{"compound": "the gas-phase reaction Ti(NEt2)(OMe)3 → TiH(OMe)3 + EtN=CHMe", "method": "PBE0-D3(BJ)", "magnitude of the transition state's imaginary frequency [cm-1]": 248, "C-H distance in the transition state (breaking bond) [Å]": 2.008, "Ti-N distance in the transition state (breaking bond) [Å]": 2.308, "Ti-H distance in the transition state (forming bond) [Å]": 1.769}
{"compound": "gas-phase reaction Si2H6 + H2O → SiH3(OH) + SiH4", "method": "PBE0-D3(BJ)", "magnitude of the transition state's imaginary frequency [cm-1]": 579, "O-H distance in the transition state (breaking bond) [Å]": 1.060, "Si-Si distance in the transition state (breaking bond) [Å]": 2.769, "Si-H distance in the transition state (forming bond) [Å]": 2.100, "Si-O distance in the transition state (forming bond) [Å]": 1.851}
{"compound": "the gas-phase reaction Rh(acac)3 → Rh(acac)2(CH3) + CH3C(O)CHCO", "system": "acac: acetylacetonate", "method": "PBE0-D3(BJ)", "remark": "a bond opens before this saddle, over an unknown barrier", "magnitude of the transition state's imaginary frequency [cm-1]": 316, "C-C distance in the transition state (breaking bond) [Å]": 2.073, "Rh-O distance in the transition state (breaking bond) [Å]": 3.416, "Rh-C distance in the transition state (forming bond) [Å]": 2.206}
{"compound": "gas-phase reaction GaI3 + H2O → GaI2(OH) + HI", "method": "PBE0-D3(BJ)", "magnitude of the transition state's imaginary frequency [cm-1]": 165, "O-H distance in the transition state (breaking bond) [Å]": 1.768, "Ga-I distance in the transition state (breaking bond) [Å]": 3.069, "I-H distance in the transition state (forming bond) [Å]": 1.667, "Ga-O distance in the transition state (forming bond) [Å]": 1.817}
{"compound": "the gas-phase reaction Ag(NEtMe) → AgH + MeN=CHMe", "method": "PBE0-D3(BJ)", "magnitude of the transition state's imaginary frequency [cm-1]": 1022, "C-H distance in the transition state (breaking bond) [Å]": 1.465, "Ag-N distance in the transition state (breaking bond) [Å]": 2.346, "Ag-H distance in the transition state (forming bond) [Å]": 1.859}
{"compound": "gas-phase reaction Al(CH3CH(CH2)CH3)2(CH3) → AlH(CH3CH(CH2)CH3)(CH3) + CH3C(CH2)CH3", "method": "PBE0-D3(BJ)", "magnitude of the transition state's imaginary frequency [cm-1]": 608, "C-H distance in the transition state (breaking bond) [Å]": 1.75, "Al-C distance in the transition state (breaking bond) [Å]": 2.117, "Al-H distance in the transition state (forming bond) [Å]": 1.667}
{"compound": "gas-phase reaction GeH3(NHtBu) → GeH2 + tBuNH2", "method": "PBE0-D3(BJ)", "magnitude of the transition state's imaginary frequency [cm-1]": 1503, "Ge-H distance in the transition state (breaking bond) [Å]": 1.628, "Ge-N distance in the transition state (breaking bond) [Å]": 1.993, "N-H distance in the transition state (forming bond) [Å]": 1.470}
{"compound": "gas-phase reaction VOCl3 + HF → VOFCl2 + HCl", "method": "PBE0-D3(BJ)", "magnitude of the transition state's imaginary frequency [cm-1]": 540, "F-H distance in the transition state (breaking bond) [Å]": 1.250, "V-Cl distance in the transition state (breaking bond) [Å]": 2.529, "Cl-H distance in the transition state (forming bond) [Å]": 1.449, "V-F distance in the transition state (forming bond) [Å]": 1.918}
{"compound": "gas-phase reaction WCl5 + H2 → WHCl4 + HCl", "method": "PBE0-D3(BJ)", "remark": "spin-orbit coupling is treated only roughly", "magnitude of the transition state's imaginary frequency [cm-1]": 389, "H-H distance in the transition state (breaking bond) [Å]": 0.963, "W-Cl distance in the transition state (breaking bond) [Å]": 2.602, "Cl-H distance in the transition state (forming bond) [Å]": 1.585, "W-H distance in the transition state (forming bond) [Å]": 1.833}
{"compound": "gas-phase reaction Se(OMe)2 + H2O → Se(OH)(OMe) + MeOH", "method": "PBE0-D3(BJ)", "magnitude of the transition state's imaginary frequency [cm-1]": 137, "O-H distance in the transition state (breaking bond) [Å]": 1.608, "Se-O distance in the transition state (breaking bond) [Å]": 2.150, "O-H distance in the transition state (forming bond) [Å]": 1.000, "Se-O distance in the transition state (forming bond) [Å]": 2.006}
{"compound": "gas-phase reaction Zn(NMe2)2 + NH3 → Zn(NH2)(NMe2) + HNMe2", "method": "PBE0-D3(BJ)", "magnitude of the transition state's imaginary frequency [cm-1]": 1276, "N-H distance in the transition state (breaking bond) [Å]": 1.271, "Zn-N distance in the transition state (breaking bond) [Å]": 2.011, "N-H distance in the transition state (forming bond) [Å]": 1.344, "Zn-N distance in the transition state (forming bond) [Å]": 2.027}
{"compound": "gas-phase reaction InMe2(dmp) + HF → InMe2F + NMe2Pr", "system": "dmp: 3-dimethylaminopropyl", "method": "PBE0-D3(BJ)", "magnitude of the transition state's imaginary frequency [cm-1]": 866, "F-H distance in the transition state (breaking bond) [Å]": 1.143, "In-C distance in the transition state (breaking bond) [Å]": 2.501, "C-H distance in the transition state (forming bond) [Å]": 1.418, "In-F distance in the transition state (forming bond) [Å]": 2.343}
{"compound": "gas-phase reaction Bi(OiPr)3 → BiH(OiPr)2 + Me2CO", "method": "PBE0-D3(BJ)", "magnitude of the transition state's imaginary frequency [cm-1]": 492, "C-H distance in the transition state (breaking bond) [Å]": 1.443, "Bi-O distance in the transition state (breaking bond) [Å]": 2.458, "Bi-H distance in the transition state (forming bond) [Å]": 1.965}
{"compound": "gas-phase reaction CH2CHCHCH2 → CH2CCCH2 + H2", "method": "PBE0-D3(BJ)", "magnitude of the transition state's imaginary frequency [cm-1]": 1972, "C-H distance in the transition state (breaking bond) [Å]": 1.516, "H-H distance in the transition state (forming bond) [Å]": 1.005}
{"compound": "the gas-phase reaction AlH2(Me-amd) → AlH + HMe-amd", "system": "HMe-amd: N,N'-dimethylacetamidine, Me-amd: N,N'-dimethylacetamidinate", "method": "PBE0-D3(BJ)", "remark": "a bond opens before this saddle, over an unknown barrier", "magnitude of the transition state's imaginary frequency [cm-1]": 1358, "Al-H distance in the transition state (breaking bond) [Å]": 1.789, "Al-N distance in the transition state (breaking bond) [Å]": 2.799, "N-H distance in the transition state (forming bond) [Å]": 1.412}
{"compound": "the gas-phase reaction Al(acac)Cl2 → Al(CH3)Cl2 + CH3C(O)CHCO", "system": "acac: acetylacetonate", "method": "PBE0-D3(BJ)", "remark": "a bond opens before this saddle, over an unknown barrier", "magnitude of the transition state's imaginary frequency [cm-1]": 300, "C-C distance in the transition state (breaking bond) [Å]": 2.183, "Al-O distance in the transition state (breaking bond) [Å]": 1.804, "Al-C distance in the transition state (forming bond) [Å]": 2.04}
{"compound": "gas-phase reaction AlCl2(NHiPr) → AlCl2(NH2) + propene", "method": "PBE0-D3(BJ)", "magnitude of the transition state's imaginary frequency [cm-1]": 1124, "C-H distance in the transition state (breaking bond) [Å]": 1.733, "N-C distance in the transition state (breaking bond) [Å]": 1.586, "N-H distance in the transition state (forming bond) [Å]": 1.143}
{"compound": "gas-phase reaction InMe2(nBu) → InHMe2 + C4H8", "system": "C4H8: 1-butene", "method": "PBE0-D3(BJ)", "magnitude of the transition state's imaginary frequency [cm-1]": 814, "C-H distance in the transition state (breaking bond) [Å]": 1.708, "In-C distance in the transition state (breaking bond) [Å]": 2.372, "In-H distance in the transition state (forming bond) [Å]": 1.869}
{"compound": "the gas-phase reaction SiH2(NEt2)2 → SiH3(NEt2) + EtN=CHMe", "method": "PBE0-D3(BJ)", "magnitude of the transition state's imaginary frequency [cm-1]": 689, "C-H distance in the transition state (breaking bond) [Å]": 1.934, "Si-N distance in the transition state (breaking bond) [Å]": 1.917, "Si-H distance in the transition state (forming bond) [Å]": 1.697}
{"compound": "the gas-phase reaction La(OiPr)3 + NH3 → La(NH2)(OiPr)2 + iPrOH", "method": "PBE0-D3(BJ)", "magnitude of the transition state's imaginary frequency [cm-1]": 288, "N-H distance in the transition state (breaking bond) [Å]": 1.497, "La-O distance in the transition state (breaking bond) [Å]": 2.493, "O-H distance in the transition state (forming bond) [Å]": 1.091, "La-N distance in the transition state (forming bond) [Å]": 2.469}
{"compound": "the gas-phase reaction GeMe3(NHEt) → GeMe3(NH2) + C2H4", "method": "PBE0-D3(BJ)", "magnitude of the transition state's imaginary frequency [cm-1]": 1062, "C-H distance in the transition state (breaking bond) [Å]": 1.721, "N-C distance in the transition state (breaking bond) [Å]": 1.553, "N-H distance in the transition state (forming bond) [Å]": 1.145}
{"compound": "gas-phase reaction ZnI2 + HF → ZnFI + HI", "method": "PBE0-D3(BJ)", "magnitude of the transition state's imaginary frequency [cm-1]": 164, "F-H distance in the transition state (breaking bond) [Å]": 1.647, "Zn-I distance in the transition state (breaking bond) [Å]": 2.901, "I-H distance in the transition state (forming bond) [Å]": 1.673, "Zn-F distance in the transition state (forming bond) [Å]": 1.808}
{"compound": "gas-phase reaction SiH2(NHtBu)2 + HF → SiH2F(NHtBu) + tBuNH2", "method": "PBE0-D3(BJ)", "magnitude of the transition state's imaginary frequency [cm-1]": 387, "F-H distance in the transition state (breaking bond) [Å]": 1.297, "Si-N distance in the transition state (breaking bond) [Å]": 1.851, "N-H distance in the transition state (forming bond) [Å]": 1.147, "Si-F distance in the transition state (forming bond) [Å]": 2.318}
{"compound": "the gas-phase reaction WOBr4 + NH3 → WOBr3(NH2) + HBr", "method": "ωB97M-V", "remark": "the program warned about an electronic state", "magnitude of the transition state's imaginary frequency [cm-1]": 96, "N-H distance in the transition state (breaking bond) [Å]": 1.136, "W-Br distance in the transition state (breaking bond) [Å]": 3.782, "Br-H distance in the transition state (forming bond) [Å]": 1.872, "W-N distance in the transition state (forming bond) [Å]": 2.155}